MgCdZn2Se3S (Cm) / PET-OMat-S (machine-learned potential) / arithmetic mean of the Voigt and Reuss shear moduli: 21.02 GPa / polycrystalline Young's modulus (Hill): 55.53 GPa / maximum phonon frequency at Γ (simulation cell): 321.6 1/cm / MgCdZn2Se4–MgCdZn2S4 mixing energy (Cm endmembers as reference): -6.118 meV per atom
cubic SrCaTi2O6 (Fm-3m, No. 225) / rigid-ion Morse (force field) / arithmetic mean of the Voigt and Reuss shear moduli: 100.5 GPa / polycrystalline Young's modulus (Hill): 252.7 GPa
trigonal Tl3Al3P3Sb2As (P31m, No. 157) / PET-OMat-S+D3(BJ) (machine-learned potential) / arithmetic mean of the Voigt and Reuss shear moduli: 26.01 GPa / polycrystalline Young's modulus (Hill): 67.26 GPa / maximum phonon frequency at Γ (simulation cell): 403.0 1/cm / TlAlPAs–TlAlPSb mixing energy (P3m1 endmembers as reference): -3.990 meV per atom
Al4As2PSb (Cm) / PET-OMat-S (machine-learned potential) / arithmetic mean of the Voigt and Reuss shear moduli: 37.01 GPa / polycrystalline Young's modulus (Hill): 93.16 GPa / maximum phonon frequency at Γ (simulation cell): 402.3 1/cm / Al4As3Sb–Al4P3Sb mixing energy (Cm endmembers as reference): 5.716 meV per atom
Al4PN3 (P-43m) / PBE / arithmetic mean of the Voigt and Reuss shear moduli: 86.35 GPa / polycrystalline Young's modulus (Hill): 216.2 GPa / maximum phonon frequency at Γ (simulation cell): 577.4 1/cm / ν_VRH: 0.252 / hardness (Vickers, empirical estimate): 13.04 GPa / longitudinal wave speed c_L in a polycrystal: 9.441 km/s
rhombohedral Li3InGa (R3m, No. 160) / PET-OMat-S (machine-learned potential) / arithmetic mean of the Voigt and Reuss shear moduli: 25.98 GPa / polycrystalline Young's modulus (Hill): 62.31 GPa / elastic tensor component C11: 83.64 GPa / elastic tensor component C12: 14.05 GPa / elastic tensor component C13: 7.44 GPa / elastic tensor component C33: 85.67 GPa
cubic Th3Sc (Pm-3m, No. 221) / PET-MAD-S 1.6 (machine-learned potential) / arithmetic mean of the Voigt and Reuss shear moduli: 21.33 GPa / polycrystalline Young's modulus (Hill): 57.32 GPa / maximum phonon frequency at Γ (simulation cell): 175.5 1/cm / mixing enthalpy (reference states: Th and Sc, both in space group Fm-3m): -43.99 meV per atom / ν_VRH: 0.343 / longitudinal wave speed c_L in a polycrystal: 2.885 km/s
rhombohedral Ga3Al2PAs4 (R3m, No. 160) / SevenNet-l3i5 (machine-learned potential) / arithmetic mean of the Voigt and Reuss shear moduli: 31.91 GPa / polycrystalline Young's modulus (Hill): 82.35 GPa / elastic tensor component C11: 113.3 GPa / elastic tensor component C12: 44.84 GPa / elastic tensor component C13: 37.10 GPa / elastic tensor component C33: 124.1 GPa
tetragonal PtRhCo4Ni2Al8 (I4/mmm, No. 139) / MACE-MPA-0 (machine-learned potential) / arithmetic mean of the Voigt and Reuss shear moduli: 87.04 GPa / polycrystalline Young's modulus (Hill): 226.2 GPa / maximum phonon frequency at Γ (simulation cell): 365.6 1/cm / RhCo2NiAl4–PtCo2NiAl4 mixing energy (P4/mmm endmembers as reference): -4.638 meV per atom / ν_VRH: 0.299 / longitudinal wave speed c_L in a polycrystal: 6.444 km/s
orthorhombic Mg3ZnO4 (Pmmm, No. 47) / PBEsol / arithmetic mean of the Voigt and Reuss shear moduli: 107.3 GPa / polycrystalline Young's modulus (Hill): 264.4 GPa
trigonal zirconium diselenide (ZrSe2) (P-3m1, No. 164) / PET-OMat-S+D3(BJ) (machine-learned potential) / arithmetic mean of the Voigt and Reuss shear moduli: 29.36 GPa / polycrystalline Young's modulus (Hill): 71.19 GPa / elastic tensor component C11: 111.9 GPa / elastic tensor component C12: 23.42 GPa / elastic tensor component C13: 14.40 GPa / elastic tensor component C33: 61.15 GPa
monoclinic ZnCd7S2Se2Te4 (Pm, No. 6) / PET-OMat-S (machine-learned potential) / arithmetic mean of the Voigt and Reuss shear moduli: 15.27 GPa / polycrystalline Young's modulus (Hill): 40.78 GPa / maximum phonon frequency at Γ (simulation cell): 251.2 1/cm / Cd4SSeTe2–Zn4SSeTe2 mixing energy (R3m endmembers as reference): -2.804 meV per atom / ν_VRH: 0.335 / longitudinal wave speed c_L in a polycrystal: 3.414 km/s
L10 CuNi / r2SCAN / arithmetic mean of the Voigt and Reuss shear moduli: 69.49 GPa / polycrystalline Young's modulus (Hill): 186.6 GPa / ν_VRH: 0.343 / longitudinal wave speed c_L in a polycrystal: 5.572 km/s / speed of sound (shear waves, polycrystal): 2.725 km/s / Debye temperature Θ_D from the average sound velocity: 411.7 K; vs lab value: Cu0.5Ni0.5 (alloy, Fm-3m): Young's modulus = 200 GPa (film, homogeneous annealed foil, (111) texture, in-plane, microtensile test)
Be4CuZn (F-43m) / MACE-MPA-0 (machine-learned potential) / arithmetic mean of the Voigt and Reuss shear moduli: 114.2 GPa / polycrystalline Young's modulus (Hill): 273.4 GPa / elastic tensor component C11: 301.3 GPa / elastic tensor component C12: 74.61 GPa / elastic tensor component C44: 114.9 GPa
monoclinic In16Se5S7 (Pm, No. 6) / SevenNet-0 (machine-learned potential) (remark: doubtful: it relaxed to a cell whose proportions differ from the given one's by over 8%) / arithmetic mean of the Voigt and Reuss shear moduli: 9.64 GPa / polycrystalline Young's modulus (Hill): 25.34 GPa / maximum phonon frequency at Γ (simulation cell): 242.8 1/cm / In4Se3–In4S3 mixing energy (Pnnm endmembers as reference): 1.706 meV per atom
zinc blende aluminum arsenide / PBEsol / arithmetic mean of the Voigt and Reuss shear moduli: 39.37 GPa / polycrystalline Young's modulus (Hill): 99.97 GPa / elastic tensor component C11: 107.7 GPa / elastic tensor component C12: 54.55 GPa / elastic tensor component C44: 51.25 GPa / ν_VRH: 0.270; vs lab value: shear modulus = 42.4 GPa, Young's modulus = 116 GPa, C11 = 119.3 GPa (zinc blende, 300 K), C12 = 57.2 GPa (zinc blende, 300 K), C44 = 59.5 GPa (zinc blende, 300 K), Poisson's ratio = 0.27
Zn2Cd2Se2STe (Pmm2) / Stillinger-Weber (force field) / arithmetic mean of the Voigt and Reuss shear moduli: 31.53 GPa / polycrystalline Young's modulus (Hill): 81.15 GPa / maximum phonon frequency at Γ (simulation cell): 416.4 1/cm / Cd4Se2STe–Zn4Se2STe mixing energy (Pmm2 endmembers as reference): 17.94 meV per atom / ν_VRH: 0.287 / longitudinal wave speed c_L in a polycrystal: 4.413 km/s
trigonal Sn3CSi12 (P3m1, No. 156) / MACE-MPA-0 (machine-learned potential) / arithmetic mean of the Voigt and Reuss shear moduli: 33.71 GPa / polycrystalline Young's modulus (Hill): 86.77 GPa / elastic tensor component C11: 114.1 GPa / elastic tensor component C12: 52.51 GPa / elastic tensor component C13: 34.52 GPa / elastic tensor component C33: 140.0 GPa
orthorhombic TiWGe2Si2 (F222, No. 22) / SevenNet-l3i5 (machine-learned potential) / arithmetic mean of the Voigt and Reuss shear moduli: 67.90 GPa / polycrystalline Young's modulus (Hill): 177.8 GPa
monoclinic In3GaSe4 (Pm, No. 6) / PET-OMat-S+D3(BJ) (machine-learned potential) / arithmetic mean of the Voigt and Reuss shear moduli: 15.51 GPa / polycrystalline Young's modulus (Hill): 39.17 GPa / maximum phonon frequency at Γ (simulation cell): 250.6 1/cm / InSe–GaSe mixing energy (R3m endmembers as reference): 12.21 meV per atom
cubic antiperovskite Ca3NAs / PET-OMat-S+D3(BJ) (machine-learned potential) / arithmetic mean of the Voigt and Reuss shear moduli: 57.06 GPa / polycrystalline Young's modulus (Hill): 133.3 GPa / elastic tensor component C11: 156.7 GPa / elastic tensor component C12: 22.11 GPa / elastic tensor component C44: 51.09 GPa
monoclinic AgCu2Al3 (P2/m, No. 10) / PET-OMAD-S (machine-learned potential) / arithmetic mean of the Voigt and Reuss shear moduli: 45.76 GPa / polycrystalline Young's modulus (Hill): 121.1 GPa / ν_VRH: 0.323 / longitudinal wave speed c_L in a polycrystal: 5.327 km/s / speed of sound (shear waves, polycrystal): 2.722 km/s / Debye temperature Θ_D from the average sound velocity: 375.3 K
cubic GaB3Sb4 (P-43m, No. 215) / WC (remark: doubtful: the k-mesh, or the interpolation on it, may be too coarse) / arithmetic mean of the Voigt and Reuss shear moduli: 51.56 GPa / polycrystalline Young's modulus (Hill): 129.3 GPa / elastic tensor component C11: 143.5 GPa / elastic tensor component C12: 59.40 GPa / elastic tensor component C44: 59.09 GPa / ν_VRH: 0.254
monoclinic Nb6AsP5 (C2, No. 5) / SevenNet-0+D3(BJ) (machine-learned potential) / arithmetic mean of the Voigt and Reuss shear moduli: 72.13 GPa / polycrystalline Young's modulus (Hill): 191.9 GPa